| Formula | Space group | System | Theory | Remark | Volume [A^3/atom] |
|---|---|---|---|---|---|
| hexagonal Mo₃ReS₈ | P-6m2 | -1.5% isotropic strain within the (0001) plane | GFN1-xTB (tight binding) | doubtful: it relaxed to a cell whose proportions differ from the given one's by over 8% | 17.3 |